{"formula": "NiPdGe", "sg": "P4/nmm, No. 129", "case": "reaction: uptake_S", "xc": "the RPA on a reaction (on r²SCAN's orbitals)", "energy released on reaction with solid S (RPA) [eV per S atom]": 0.51}